r2SCAN molecular dynamics run on Si3N4, recoiling N atom, β-Si3N4 structure, off the threefold axes, bonded to 3 Si, 182-atom cell at 0 K, kicked along [0.21 -0.78 0.57 1], 27° from pointing at a bonded neighbour, on a line that passes 0.8 Å from the Si atom 1.5 Å ahead, one trajectory after a recoil of 24.8 eV finished: number of N lattice sites left unoccupied = 1, number of Si lattice sites left unoccupied = 0.00, total number of atoms left in interstitial, off-lattice or antisite positions = 2, number of same-species replacements = 1, final displacement of the primary knock-on atom = 2.8 angstrom
r2SCAN molecular dynamics run on N2OSi2, lattice O atom given an initial recoil energy, sinoite-type, a > b > c, coordinated by 2 Si, 200-atom cell, T = 0 K, initial velocity along [0.34 -0.12 -1], 70° from a bond vector toward a neighbor, aimed to miss the N atom 3.4 Å ahead by 0.9 Å, one run at a recoil energy of 10.9 eV finished: number of N lattice sites left unoccupied = 0.00, number of O lattice sites left unoccupied = 1, number of Si lattice sites left unoccupied = 0.00, total number of atoms left in interstitial, off-lattice or antisite positions = 1, number of same-species replacements = 0.00, final displacement of the primary knock-on atom = 2.2 angstrom